MgZnO2 (P3m1), +3.6% uniaxial strain along [0001], other dimensions held by GGA-PBE => frequency of the lowest Γ-point optical mode (negative values denote imaginary frequencies) 126.6 cm^-1, mean electronic dielectric constant ε∞ 3.824